Formula; Space group; System; Functional; Remark; Isotropic ¹⁷⁷Hf hyperfine coupling a [MHz]; Axial ¹⁷⁷Hf hyperfine coupling b (A∥ = a + 2b) [MHz]
monoclinic HfO2; P21/c; F on O's site next to Sn on Hf's site, charge 0, spin 1/2, on the O site with 3 Hf at a mean 2.08 Å, about C1 symmetry, nucleus: Hf with 7 O at 2.01 to 2.29 Å, 3.84 Å from the atom with the most spin; HSE06; "this charge is never the stable one; the isotropic part lacks core polarization"; 7.19; 0.54